Computed values

Formula  Symmetry  Case  Functional  Remark  Result
bare W(110)  -  reaction MoOF4 → MoF4* + O* at a full inhibitor layer of acetic acid (bound by AcOH → C2H3O2* + ½ H2; 7.4 per nm²), 1.48 nm² cell  optB88-vdW//r2SCAN+rVV10  not checked against measurements; from a constrained structure, not a true saddle; the inhibitors move aside, over an unknown barrier  E_TS − E(separated reactants) 1.36 eV; transition-state energy difference between the inhibited and uninhibited surfaces (inhibited − uninhibited, each at its best site) 5.00 eV
the gas-phase dissociative ionization e⁻ + Hf(O)H → HfO + H⁺ + 2 e⁻  -  -  ωB97M-V//ωB97X-D3(BJ)  not checked against measurements  thermochemical onset at 0 K 15.61 eV
gas-phase reaction TiCp(OiPr)3 → TiCp(OiPr)2 + OiPr  -  -  a collision-limit estimate on ωB97M(2)//PBE0-D3(BJ)  not checked against measurements  upper limit of log10 k∞ (k∞ in s⁻¹) at 200 °C -21.0; upper limit of log10 k∞ (k∞ in s⁻¹) at 300 °C -13.8; upper limit of log10 k∞ (k∞ in s⁻¹) at 400 °C -8.7
zinc blende SiGe  -  Fe interstitial defect, an ordered alloy, charge +1, spin 3/2, about C3v symmetry, nucleus: Si with 4 Ge at 2.40 Å, 4.65 Å from the atom with the most spin, mean of 3 alike  DFT-HSE06  the isotropic part lacks core polarization  eigenvalue of A(²⁹Si) closest to zero -2.70 MHz; intermediate-magnitude principal value of the ²⁹Si hyperfine tensor -2.78 MHz; ²⁹Si principal hyperfine coupling constant of largest magnitude -3.92 MHz
amorphous Si36O75H6 cell representing SiO2 with one OH per six silicon atoms  -  one Ar atom, at one cell's limiting aperture, a ring window of 12 Si and 12 O atoms, centered 2.28 Å from the closest atom of the undeformed glass, nearest contact Ar–O 2.77 Å  transition-state theory on r2SCAN+rVV10  not checked against measurements; the glass is a bond-switching model; uncertain by an order of magnitude or more; a real film may be far more permeable  cell-specific log10 permeability (mol/(m s Pa), dilute gas, T = 25 °C) -20.8; cell-specific log10 permeability (mol/(m s Pa), dilute gas, T = 200 °C) -18.3; cell-specific log10 permeability (mol/(m s Pa), dilute gas, T = 400 °C) -17.0
Al8Mo3  C2/m  (110) top surface, current in that plane and perpendicular to [1-10], single crystal with fully diffuse surfaces  r2SCAN + a Boltzmann size-effect model  not checked against measurements; its bulk resistivity comes from a calculation that missed its lab check; it has a gap in HSE06, so may be no metal  ρ_film (5 nm, 295 K) 508 μΩ cm; ρ_film (10 nm, 295 K) 357 μΩ cm; ρ_film (20 nm, 295 K) 271 μΩ cm
(001)Si/SiO2 structure (model no. 2)  -  Si atom (bonded to 1 H at 1.60 Å and 3 Si at 2.33 to 2.34 Å; bonded to the added H; 8.1 Å into the Si from the interface) at interstitial H (charge +1; 7.3 Å into the Si from the interface) in a stack  HSE06 ΔSCF  atoms' shifts narrowly missed their lab check; one small model of the interface; the frozen core made Si's shifts 12% too large in test molecules  Si 2p core-level shift relative to the mean binding energy inside defect-free Si 1.13 eV
cubic boron monoarsenide  -  C substituting for B, BTE-RTA, T = 300 K, q = +1, n_def = 1e20 cm⁻³, carrier-phonon scattering not included  r2SCAN + T-matrix and Boltzmann transport  this method missed its lab check on dopants that give free carriers  frequency below which phonons contribute 50% of κ_L 5.2 THz; phonon mean free path Λ corresponding to a normalized cumulative thermal conductivity of 50% 500 nm
gaseous Sn(OtBu)3  -  name: tris(tert-butoxo)tin  binary-encounter-Bethe (BEB) theory on Hartree-Fock orbitals with an ωB97M-V threshold  not checked against measurements  total electron-impact ionization cross section at the peak 38.5 Å²; electron energy at the ionization cross section maximum 79 eV
Ir-Bi compound IrBi2  P21/c  relaxed using the r2SCAN functional, b the shortest axis and c the longest  DFT-PBEsol  without dispersion, so weakly bound layers or chains may lie too far apart  mean Fermi velocity v_F 5.01 ×10⁵ m/s
4H-SiC(0001), with one H on each top Si atom  -  reaction Si-H* + HfCl4 → Si-HfCl3* + HCl, 0.98 nm² cell, gas at 10 Pa  transition-state theory on HSE06-D3(BJ)//r2SCAN+rVV10  r2SCAN+rVV10 missed its lab check on sticking probabilities; on the hexagonally stacked one of this polytype's two terraces; with estimated vibrations  common logarithm of the net per-site reaction rate in s⁻¹ at 150 °C, competition from other reactions ignored -25.9; common logarithm of the net per-site reaction rate in s⁻¹ at 250 °C, competition from other reactions ignored -21.1; common logarithm of the net per-site reaction rate in s⁻¹ at 350 °C, competition from other reactions ignored -17.7; common logarithm of the net per-site reaction rate in s⁻¹ at 450 °C, competition from other reactions ignored -15.3
reconstructed, initially clean β-Ga2O3(010) slab with 2 Cl substituted for each of 0.7 O atoms per nm²  -  reaction O(surface) + 2 HCl(g) → 2 Cl(surface) + H2O(g), 1.37 nm² surface cell  HSE06//r2SCAN+rVV10  not checked against measurements; a rebuilt layer, which a real surface needn't reach  average reaction energy from zero to this coverage -2.78 eV
Si(111) capped by a monolayer of H, one on each topmost Si  -  etch step (*Si)SiF3 + H2O(g) → *SiH + SiF3(OH)(g) (H2O breaking the last Si-Si back bond; once the site has reacted with 2 HF), 1.15 nm² surface cell  r2SCAN+rVV10  not checked against measurements  adsorption energy before reaction (negative if bound) -0.22 eV; reaction energy from the separated reactants to the separated products -1.36 eV; energy of reaction from the isolated reactants to the adsorbed products, without desorption -1.74 eV; ΔE_des of the gaseous product 0.37 eV
process Mo(NH2)F3(a) → Mo(HF)(NH)F2(a) on a β-Mo2N(001) slab terminated by Mo/N  -  -  r2SCAN+rVV10//rev-vdW-DF2  the same calculation in rev-vdW-DF2 missed its lab check; may include the slab's own magnetism; only an estimate, as no saddle converged  barrier height from the adsorbed reactant to the transition state 2.61 eV
Y-doped wurtzite AlN with Y on 8.33% of cation sites  -  (0001)-oriented film at -1% biaxial strain, single Al44Y4N48 special quasirandom structure  DFT-r2SCAN  not checked against measurements  a-axis lattice constant 3.138 angstrom; lattice constant c 5.062 angstrom
amorphous In-Zn oxide (In:Zn = 1:5)  -  O atom (bonded to 4 Zn; 2.78 Å from the defect) at interstitial H (charge +1; as a hydroxyl; nearest metals Zn at 2.4 Å, Zn at 2.4 Å, Zn at 2.4 Å, Zn at 2.5 Å and Zn at 2.5 Å)  DFT-r2SCAN  such values missed their lab check; a learned potential made the glass  ¹⁷O quadrupolar coupling constant C_Q -3.31 MHz; EFG asymmetry parameter η 0.66
SiClN(C(CH3)(NCH3))(CH3)* + Cl* formation from SiCl2N(C(CH3)(NCH3))(CH3)* on (110)-oriented, Ru/Si-terminated RuSi in its CsCl-type phase  -  -  harmonic transition-state theory on optB88-vdW//rev-vdW-DF2  the same calculation in rev-vdW-DF2 missed its lab check on barriers  log10(k_f/s⁻¹) at 200 °C 1.5; log10(k_f/s⁻¹) at 300 °C 3.3; log10(k_f/s⁻¹) at 400 °C 4.5; log₁₀(k_−1/s⁻¹), reverse step, per site with θ = 1 for each reacting adsorbate, T = 300 °C 5.7
Cl atom transfer from adsorbed AlCl3I to the Al-terminated θ-CuAl2(001) surface, leaving AlCl2I*  -  -  r2SCAN+rVV10//rev-vdW-DF2  the same calculation in rev-vdW-DF2 missed its lab check  barrier height from the adsorbed reactant to the transition state 0.12 eV
amorphous Al2O3 with 7.2 OH per nm²  -  tricarbonyl(cycloheptatriene)molybdenum adsorbed on a full inhibitor layer of aniline (bound by aniline + OH* → C6H6N* + H2O; 4.5 per nm²), less one molecule per cell,, 1.11 nm² cell, gas at 10 Pa  transition-state theory on optB88-vdW//r2SCAN+rVV10  not checked against measurements; one patch of a glass that a learned potential made; the slab has a lower form; with estimated vibrations  log10(θ) at adsorption-desorption equilibrium for the intact molecule, 250 °C, reactions ignored -6.6
a-InGaZnO (In:Ga:Zn = 2:1:2)  -  In atom (bonded to 5 O; 2.54 Å from the defect) at an O vacancy (charge +2; the missing O was bonded to 3 In; nearest metals In at 2.5 Å, In at 2.5 Å, In at 2.5 Å, In at 3.3 Å and Zn at 3.4 Å)  DFT-r2SCAN  not checked against measurements; a learned potential made the glass; includes a lasting rearrangement of the glass; without the cell's charged background, about 0.2 eV higher per unit of positive charge; with the core hole its sign may differ  initial-state contribution to the In 1s binding energy shift from the average over In atoms in the defect-free film 0.35 eV; In 1s BE shift (initial state only, same atom, defective minus pristine) 0.31 eV
Ru(CO)4* on O-precovered Ru(0001), 7.9 O nm⁻²  -  surface cell area 1.02 nm²  rev-vdW-DF2  -  q_Bader(ads) -0.23 e; work function change upon adsorption, ΔΦ -0.09 eV; maximum harmonic vibrational wavenumber of the adsorbate 2058 cm⁻¹
germanium  Fd-3m  Li occupying an interstitial site at a (111) extrinsic fault, q = +1  HSE06 on r2SCAN geometries (VASP)  not checked against measurements  energy of segregation to the preferred site within or next to the fault (negative when segregation is favored) -0.084 eV
180° polarization domain wall on the (010) plane of orthorhombic Hf0.5Zr0.5O2 (space group No. 29, Pca2_1)  -  with the tetragonal pattern kept and the polar layers in register, cations ordered in planes that alternate along c, at -2% biaxial strain across the polar axis  LDA on r2SCAN+rVV10 geometries  not checked against measurements  domain wall formation energy (DWE) 386.9 mJ/m²; wall-migration barrier for the entire wall advancing one step, each O staying in its own cation tetrahedron 68.8 mJ/m²
bare RuAl(110)  -  surface Al atom (bonded to 6 Ru and 3 Al, and to S of the adsorbate; level with the adsorbate-free surface's top heavy atom) beside reacted H2S (split into S (on Al and Ru) and 2 × H (on Ru)), coverage 1.00 per nm²  RPBE ΔSCF on r2SCAN+rVV10 geometries  its lab check passed, but had no case like this; its calibration, in a metal, may not carry over; other products may be lower  Al 2p3/2 core-level binding energy relative to E_F (calibrated against one experimental peak) 72.21 eV
gas-phase dissociative ionization e⁻ + SiH2(NMe2)2 → SiH2(NMe2)⁺ + NMe2 + 2 e⁻  -  -  B2GP-PLYP-D3(BJ)//ωB97X-D3(BJ)  not checked against measurements  thermochemical onset at 0 K 10.13 eV
lithium germanide (LiGe)  I41/a  r2SCAN-relaxed structure  PBEsol + Boltzmann transport with a constant mean free path  not checked against measurements  three-axis-averaged transverse orbital Δρ/ρ(0) at Bℓ = 100 T nm (ℓ the mean free path) 3.3 %; three-axis-averaged transverse orbital Δρ/ρ(0) at Bℓ = 1000 T nm (ℓ the mean free path) 120 %; orbital magnetoresistance with field parallel to current (average of three axes, B times mean free path = 100 T nm) 1.4 %; orbital magnetoresistance with field parallel to current (average of three axes, B times mean free path = 1000 T nm) 28 %
gaseous TiCl3(OiPr)  -  -  PBE0-D3(BJ)  -  Ti-Cl bond length (central atom to ligand) 2.191 angstrom; Ti-O bond length (central atom to ligand) 1.715 angstrom; IAO partial charge of the central Ti atom 1.26 e; atoms-in-molecules (AIM) charge of the central Ti atom 2.14 e
α-cristobalite SiO2(101) surface with 4.9 single silanol groups per nm²  -  surface O atom (bonded to H and Si, and to Hf of the adsorbate; level with the adsorbate-free surface's top heavy atom) beside the adsorbed product of the step O-Hf(OMe)3* → O-HfH(OMe)2* + H2C=O (earlier: Hf(OMe)4 monomer binds at O-H and loses OMe as MeOH), θ = 0.61 nm⁻²  r2SCAN ΔSCF on r2SCAN+rVV10 geometries  its lab check passed, but had no case like this; the product may have lower forms  O 1s XPS binding energy referred to the vacuum level of the surface before adsorption and calibrated to a single measured peak 539.66 eV; O 1s chemical shift referenced to the substrate's own O 1s line 1.69 eV; O 1s CLS in the initial-state approximation, relative to the substrate peak 1.47 eV; final-state component of the O 1s CLS (referenced to the substrate line) 0.22 eV
SiH2I2* on the Si-terminated RhSi(011) surface (MnP structure type, axes b < a < c)  -  -  optB88-vdW//rev-vdW-DF2  the same calculation in rev-vdW-DF2 missed its lab check on binding energies; some starts fell apart, so it may be short-lived  ΔG of adsorption at 200 °C and a pressure of 10 Pa, harmonic adsorbate model 0.45 eV; ΔG of adsorption at 300 °C and a pressure of 10 Pa, harmonic adsorbate model 0.70 eV; ΔG of adsorption at 400 °C and a pressure of 10 Pa, harmonic adsorbate model 0.96 eV
the gas-phase dissociation Rh(Me-amd)(cod)⁺ → Rh(Me-amd)⁺ + cod  -  Me-amd: N,N'-dimethylacetamidinato, cod: 1,5-cyclooctadiene  ωB97M-V//ωB97X-D3(BJ)  not checked against measurements  dissociation energy D_0 3.42 eV
beta-trisilicon tetranitride  P63/m  C substituting for N, charge 0, spin 1/2, on the N site with 3 Si at a mean 1.73 Å, about C3h symmetry, nucleus: N with 3 Si at 1.73 Å, 5.79 Å from the atom with the most spin, mean of 2 alike  r2SCAN on HSE06 geometries  -  ¹⁴N nuclear quadrupole coupling constant -2.26 MHz; spin density integrated over the atom's Voronoi cell 0.004 electrons
gas-phase reaction ZrEt(OMe)3 → Zr(OMe)3 + Et  -  -  ωB97M(2)//PBE0-D3(BJ)  not checked against measurements  bond dissociation energy at 298 K (as an enthalpy) 274.1 kJ/mol